Computed values

With r2SCAN meta-GGA, we obtain for half-Heusler LiMgAs (remark: signs depend on the cell's orientation) a piezoelectric strain coefficient (d14) of -2.1 pC/N.

Calculations on AgGaGeO4 in I-4 with r2SCAN meta-GGA (remark: signs depend on the cell's orientation) yield a piezoelectric strain coefficient (d14) of -7.4 pC/N, a piezoelectric strain coefficient (d15) of -6.7 pC/N, a piezoelectric strain coefficient (d31) of -4.7 pC/N and a piezoelectric strain coefficient (d36) of -14.2 pC/N.

Calculations on tripotassium vanadate (K3VO4) in I-42m with r2SCAN meta-GGA (remark: signs depend on the cell's orientation) yield a piezoelectric strain coefficient (d14) of -35.8 pC/N and a piezoelectric strain coefficient (d36) of -60.8 pC/N.

With r2SCAN+rVV10 and r2SCAN, we obtain for BaAgAuSnSe4 in C2 (remark: signs depend on the cell's orientation) a piezoelectric strain coefficient (d14) of 17.7 pC/N, a piezoelectric strain coefficient (d16) of 21.7 pC/N, a piezoelectric strain coefficient (d21) of 4.7 pC/N, a piezoelectric strain coefficient (d22) of -4.1 pC/N, a piezoelectric strain coefficient (d23) of 0.6 pC/N and a piezoelectric strain coefficient (d25) of 8.1 pC/N.

With r2SCAN meta-GGA, we obtain for wülfingite (zinc(II) hydroxide) (remark: signs depend on the cell's orientation) a piezoelectric strain coefficient (d14) of -16.6 pC/N, a piezoelectric strain coefficient (d25) of -8.3 pC/N and a piezoelectric strain coefficient (d36) of -11.1 pC/N.

With r2SCAN meta-GGA, we obtain for Mg2CdS3 in Fdd2 (remark: signs depend on the cell's orientation) a piezoelectric strain coefficient (d15) of 10.2 pC/N, a piezoelectric strain coefficient (d24) of -10.4 pC/N, a piezoelectric strain coefficient (d31) of 5.0 pC/N, a piezoelectric strain coefficient (d32) of -5.0 pC/N and a piezoelectric strain coefficient (d33) of 0.0 pC/N.

Calculations on silicon dioxide (SiO2) in C222 with r2SCAN meta-GGA (remark: signs depend on the cell's orientation) yield a piezoelectric strain coefficient (d14) of -0.2 pC/N, a piezoelectric strain coefficient (d25) of -0.5 pC/N and a piezoelectric strain coefficient (d36) of 0.0 pC/N.

Calculations on MnFeV4O12 in C2 with r2SCAN+U and HSE06 (remark: signs depend on the cell's orientation) yield a piezoelectric strain coefficient (d14) of -1.6 pC/N, a piezoelectric strain coefficient (d16) of 2.7 pC/N, a piezoelectric strain coefficient (d21) of 0.0 pC/N, a piezoelectric strain coefficient (d22) of -1.1 pC/N, a piezoelectric strain coefficient (d23) of 0.2 pC/N and a piezoelectric strain coefficient (d25) of 0.5 pC/N.